1. PdRhBaSb2 in P4/nmm: r²SCAN-L (remark: doubtful: it includes the strain energy of another functional's geometry) ΔHf -0.79 eV atom⁻¹
2. In6Mn3Zr in Pm: r²SCAN ΔHf -0.08 eV atom⁻¹
3. Cu2ZnGeSe4 in I-4: OFR2 (remark: doubtful: it includes the strain energy of another functional's geometry) ΔHf -0.38 eV atom⁻¹
4. Nb4Mo3WB4 in Cm: r²SCAN ΔHf -0.56 eV atom⁻¹